DFT results

* GaP (Fm-3m), on the lattice of InP: r2SCAN meta-GGA average nearest-neighbour interatomic distance 2.747 Å, average Ga-site bond length (6 nearest neighbors) 2.747 Å